Calculated properties

[HSE06] ordered In₀.₅Ga₀.₂₅Al₀.₂₅P₀.₇₅Sb₀.₂₅ (#8): volumetric mass density = 4.493 g/cm3, mean nearest-neighbour distance = 2.474 angstrom, lattice parameter a = 8.290 angstrom, b = 8.218 angstrom, c-axis length = 5.871 angstrom, conventional unit cell angle β = 90.05 °
[r2SCAN] AlPO₃Se (#1): volumetric mass density = 2.843 g/cm3, mean nearest-neighbour distance = 1.676 angstrom, lattice parameter a = 4.916 angstrom, b = 5.086 angstrom, c-axis length = 5.603 angstrom, ⟨d⟩ from the O site to its 2 NNs = 1.643 angstrom